Calculated properties

H-covered InP(001)-2×2, neutral O atom on P's site, one H on each dimer, 1.39 nm² cell; rev-vdW-DF2//r2SCAN+rVV10 (remark: r2SCAN+rVV10 missed its lab check; a structure isn't fully relaxed); segregation energy from the ninth atomic layer to the top atomic layer (a threefold site next to one anion) (negative if favourable): -0.43 eV